Simulation summary

Crystal & Symmetry & System & Functional & Remark & Result \\
\hline
β-Si3N4 & P63/m & interstitial Ir, charge -2, spin 1/2, about C3h symmetry, nucleus: Si with 4 N at 1.73 to 1.75 Å, 3.09 Å from the atom with the most spin, mean of 6 alike & hybrid DFT (HSE06) & this charge is never the stable one & net spin on the atom (in its Voronoi cell) 0.001 electrons; net p spin on the atom (in its PAW sphere) -0.001 electrons \\
wurtzite GaN & P63mc & Mn on Ga's site next to a vacancy of N, charge +2, spin 3/2, about Cs symmetry, nucleus: Mn with 3 N at 1.90 to 1.91 Å, part of the defect and with the most spin & hybrid DFT (HSE06) & may be spin-contaminated & net spin on the atom (in its Voronoi cell) 3.711 electrons; net s spin on the atom (in its PAW sphere) 0.044 electrons; net p spin on the atom (in its PAW sphere) 0.030 electrons; net d spin on the atom (in its PAW sphere) 3.582 electrons \\
alpha-Al2O3 & R-3c & Mg on Al's site next to interstitial Cu, charge -1, spin 1/2, about C3 symmetry, nucleus: Cu with 2 Al at 2.12 to 2.35 Å and 6 O at 2.14 to 2.18 Å, part of the defect, 2.12 Å from the atom with the most spin & hybrid DFT (HSE06) & this charge is never the stable one & net spin on the atom (in its Voronoi cell) 0.222 electrons; net s spin on the atom (in its PAW sphere) 0.085 electrons; net p spin on the atom (in its PAW sphere) 0.032 electrons; net d spin on the atom (in its PAW sphere) 0.028 electrons \\
monoclinic HfO$_{2}$ & - & Os replacing Hf, charge -3, spin 1/2, about C1 symmetry, nucleus: Hf with 7 O at 2.05 to 2.21 Å, 3.52 Å from the atom with the most spin, mean of 2 alike & r2SCAN on HSE06 geometries & this charge is never the stable one & net spin on the atom (in its Voronoi cell) 0.004 electrons \\
HfZrO4 & Pc & Al on Zr's site next to interstitial H, polar orthorhombic phase, Hf and Zr in alternate (001) planes, charge +1, spin 1/2, about C1 symmetry, nucleus: Hf with 7 O at 2.05 to 2.27 Å, 2.11 Å from the atom with the most spin & r2SCAN on HSE06 geometries & a lower, rearranged state exists & net spin on the atom (in its Voronoi cell) -0.008 electrons \\
4H-SiC & P63mc & Be on Si's site next to vanadium (V, which isn't a vacancy) on Si's site, 4H polytype, charge 0, spin 1/2, on the hexagonal site of Si and the quasi-cubic site of Si, about C1 symmetry, nucleus: Si with 4 C at 1.86 to 1.90 Å, 1.86 Å from the atom with the most spin, the 3rd highest in isotropic coupling's size of 3 such & r2SCAN on HSE06 geometries & - & net spin on the atom (in its Voronoi cell) 0.001 electrons \\
GaAs & - & Ir replacing Ga, charge 0, spin 1, about Cs symmetry, nucleus: Ir with 4 As at 2.38 to 2.41 Å, part of the defect and with the most spin & DD-PBE0 on HSE06 geometries & the ground state is unsure & net spin on the atom (in its Voronoi cell) 0.831 electrons \\
GaP & - & P vacancy neighboring the H interstitial, charge +1, spin 1/2, about Cs symmetry, nucleus: Ga with 3 P at 2.31 to 2.32 Å, 4.03 Å from the atom with the most spin, mean of 2 alike & hybrid DFT (HSE06) & this charge is never the stable one & net spin on the atom (in its Voronoi cell) 0.071 electrons; net s spin on the atom (in its PAW sphere) 0.004 electrons; net p spin on the atom (in its PAW sphere) 0.036 electrons; net d spin on the atom (in its PAW sphere) 0.002 electrons \\
rutile GeO2 & P42/mnm & Ru on Ge's site, charge +1, spin 3/2, about D2h symmetry, nucleus: Ge with 6 O at 1.87 to 1.95 Å, 3.48 Å from the atom with the most spin, mean of 4 alike & PBEsol on HSE06 geometries & not a gapped ground state in this method & net spin on the atom (in its Voronoi cell) 0.003 electrons \\
alpha-quartz SiO$_{2}$ & - & Zr replacing Si neighboring the Cu interstitial, charge +2, spin 1/2, about C1 symmetry, nucleus: Si with 4 O at 1.59 to 1.66 Å, 2.82 Å from the atom with the most spin & DD-PBE0 on HSE06 geometries & - & net spin on the atom (in its Voronoi cell) 0.001 electrons \\
diamond cubic Si & Fd-3m & interstitial Ca, charge 0, spin 1, about C3v symmetry, nucleus: Si with 4 Si at 2.33 to 2.49 Å and 1 Ca at 2.82 Å, 2.82 Å from the atom with the most spin, mean of 3 alike & r2SCAN on HSE06 geometries & probably depends on the cell's size & net spin on the atom (in its Voronoi cell) 0.072 electrons \\
hexagonal La$_{2}$O$_{3}$ & - & Hf replacing La neighboring the H interstitial, charge -1, spin 1/2, about Cs symmetry, nucleus: La with 7 O at 2.39 to 2.93 Å, with the most spin, mean of 2 alike & PBEsol on HSE06 geometries & a lower, rearranged state exists; the cell is far too small for this state & net spin on the atom (in its Voronoi cell) 0.112 electrons \\